## Sr2Ir3PtSi4 (P-4m2, No. 115)
r²SCAN results
mean Bader effective charge Q_B of Sr: 1.38 e
mean Bader effective charge Q_B of Ir: -1.72 e
mean Bader effective charge Q_B of Pt: -1.19 e
mean Bader effective charge Q_B of Si: 0.90 e

## NaIn (Fd-3m)
r²SCAN results
mean Bader effective charge Q_B of Na: 0.78 e
mean Bader effective charge Q_B of In: -0.78 e

## InAlVF6 (P312, No. 149)
r²SCAN+U results
mean Bader effective charge Q_B of In: 0.98 e
mean Bader effective charge Q_B of Al: 2.63 e
mean Bader effective charge Q_B of V: 1.62 e
mean Bader effective charge Q_B of F: -0.87 e

## Li3Ca3Bi2Sb (P-62m)
r²SCAN+rVV10 results
mean Bader effective charge Q_B of Li: 0.86 e
mean Bader effective charge Q_B of Ca: 1.38 e
mean Bader effective charge Q_B of Bi: -2.18 e
mean Bader effective charge Q_B of Sb: -2.37 e

## La3Zn4Sn4 (C2/m)
r²SCAN results
mean Bader effective charge Q_B of La: 1.44 e
mean Bader effective charge Q_B of Zn: -0.29 e
mean Bader effective charge Q_B of Sn: -0.79 e

## Ag2Mn2AlS6 (C2/m, No. 12)
r²SCAN results
mean Bader effective charge Q_B of Ag: 0.54 e
mean Bader effective charge Q_B of Mn: 1.35 e
mean Bader effective charge Q_B of Al: 2.36 e
mean Bader effective charge Q_B of S: -1.02 e

## NiMnS4 (Imma, No. 74)
r²SCAN results
mean Bader effective charge Q_B of Ni: 0.76 e
mean Bader effective charge Q_B of Mn: 1.33 e
mean Bader effective charge Q_B of S: -0.52 e

## CaYMgIn (F-43m, No. 216)
r²SCAN results
mean Bader effective charge Q_B of Ca: 1.27 e
mean Bader effective charge Q_B of Y: 1.22 e
mean Bader effective charge Q_B of Mg: -0.23 e
mean Bader effective charge Q_B of In: -2.26 e

## Ti4Ru3Pd (Pmmm)
r²SCAN results
mean Bader effective charge Q_B of Ti: 1.43 e
mean Bader effective charge Q_B of Ru: -1.46 e
mean Bader effective charge Q_B of Pd: -1.34 e

## CsRbK2OCl2 (I4mm)
r²SCAN+rVV10 results
mean Bader effective charge Q_B of Cs: 0.80 e
mean Bader effective charge Q_B of Rb: 0.83 e
mean Bader effective charge Q_B of K: 0.80 e
mean Bader effective charge Q_B of O: -1.49 e
mean Bader effective charge Q_B of Cl: -0.87 e

## Ir5Zn2SiB2 (P4/mbm, No. 127)
r²SCAN results
mean Bader effective charge Q_B of Ir: -0.65 e
mean Bader effective charge Q_B of Zn: 0.82 e
mean Bader effective charge Q_B of Si: 1.20 e
mean Bader effective charge Q_B of B: 0.19 e

## Co4BP3 (Pm, No. 6)
r²SCAN results
mean Bader effective charge Q_B of Co: 0.17 e
mean Bader effective charge Q_B of B: -0.14 e
mean Bader effective charge Q_B of P: -0.19 e

## Ca2Pt4InGa3 (P-4m2, No. 115)
r²SCAN results
mean Bader effective charge Q_B of Ca: 1.47 e
mean Bader effective charge Q_B of Pt: -1.21 e
mean Bader effective charge Q_B of In: 0.59 e
mean Bader effective charge Q_B of Ga: 0.44 e

## La8RuIr2Pd (P2/m, No. 10)
r²SCAN results
mean Bader effective charge Q_B of La: 1.08 e
mean Bader effective charge Q_B of Ru: -2.13 e
mean Bader effective charge Q_B of Ir: -2.28 e
mean Bader effective charge Q_B of Pd: -1.93 e

## LaAu6Zn6 (Immm, No. 71)
r²SCAN results
mean Bader effective charge Q_B of La: 1.67 e
mean Bader effective charge Q_B of Au: -0.66 e
mean Bader effective charge Q_B of Zn: 0.38 e

## LaMoB3 (P21/m, No. 11)
r²SCAN results
mean Bader effective charge Q_B of La: 1.13 e
mean Bader effective charge Q_B of Mo: 0.78 e
mean Bader effective charge Q_B of B: -0.64 e

## LiCl5 (Cm, No. 8)
r²SCAN+rVV10 results
mean Bader effective charge Q_B of Li: 0.90 e
mean Bader effective charge Q_B of Cl: -0.18 e

## ErAl2 (Fd-3m)
r²SCAN results
mean Bader effective charge Q_B of Er: 1.27 e
mean Bader effective charge Q_B of Al: -0.64 e

## Ba2In3Ga (Cm)
r²SCAN results
mean Bader effective charge Q_B of Ba: 1.16 e
mean Bader effective charge Q_B of In: -0.56 e
mean Bader effective charge Q_B of Ga: -0.63 e

## Cu2C2N3H2Br2 (C2/c, No. 15)
r²SCAN results
mean Bader effective charge Q_B of Cu: 0.80 e
mean Bader effective charge Q_B of C: 1.09 e
mean Bader effective charge Q_B of N: -0.99 e
mean Bader effective charge Q_B of H: 0.14 e
mean Bader effective charge Q_B of Br: -0.54 e

## Sr3GaSn2 (Pnma, No. 62)
r²SCAN results
mean Bader effective charge Q_B of Sr: 1.32 e
mean Bader effective charge Q_B of Ga: -0.82 e
mean Bader effective charge Q_B of Sn: -1.58 e

## Sr3CoO5 (I4/mcm, No. 140)
r²SCAN+U results
mean Bader effective charge Q_B of Sr: 1.60 e
mean Bader effective charge Q_B of Co: 1.65 e
mean Bader effective charge Q_B of O: -1.29 e

## Sc6AuGa5 (Cmmm, No. 65)
r²SCAN results
mean Bader effective charge Q_B of Sc: 1.44 e
mean Bader effective charge Q_B of Au: -1.82 e
mean Bader effective charge Q_B of Ga: -1.36 e

## LaMgPH2 (P4mm, No. 99)
r²SCAN results
mean Bader effective charge Q_B of La: 1.73 e
mean Bader effective charge Q_B of Mg: 1.65 e
mean Bader effective charge Q_B of P: -1.82 e
mean Bader effective charge Q_B of H: -0.78 e